Simulation summary

Calculations on a neutral H interstitial in willemite-II Si3N4 (I-43d) (28-atom cell, N-rich) with PET-OMat-S (machine-learned potential) yield a formation energy of 0.99 eV.

With PBE, we obtain for Hf substituting for Nb in K2NbSbO6 (Fm-3m) (1 in 4) a lattice constant a of 8.077 Å, a mean distance from the doped site to its 6 nearest neighbours of 2.072 Å and a change in volume per atom of 1.414 %.

With r²SCAN, we obtain for a neutral O vacancy (site 2 of 2) in HfZrGe$_2$O$_8$ (C2) (24-atom cell, from the pure elements) a formation energy of 4.40 eV.

With PBEsol, we obtain for substitutional Ga on the Fe site in Fe$_2$CoPd (P4/mmm) (1 in 16) a density of states within about 0.4 eV of the Fermi level of 0.816 states/eV per atom, a spin polarisation near the Fermi level of -53.63 %, a net spin moment of the cell of 57.01 μB and a largest spin moment on one atom of 2.804 μB.

Calculations on V$_3$Al$_3$BiSb$_2$ (C2) with PBE yield a density of 7.170 g/cm³, a mean distance to the nearest neighbour of 2.762 Å, a lattice constant a of 5.087 Å, a lattice constant b of 8.781 Å, a lattice constant c of 7.117 Å and a β of the conventional cell of 90.19 °.

Calculations on a neutral Li interstitial in LiHS (Pmc21) (24-atom cell) with r²SCAN yield a largest shift of a host atom of 0.754 Å.

Calculations on the (11-20) surface of Zr4C3N (R-3m) (5.0 Å film) with r²SCAN yield a density of states within about 0.2 eV of the Fermi level of 0.439 states/eV per atom.

With r²SCAN, we obtain for substitutional Mg on the Li site in LiCr$_3$O$_8$ (Pnnm) (1 in 4) (remark: not the ground state) a theoretical widest gap near the Fermi level of 1.097 eV and a theoretical gap between filled and empty levels of 0.000 eV.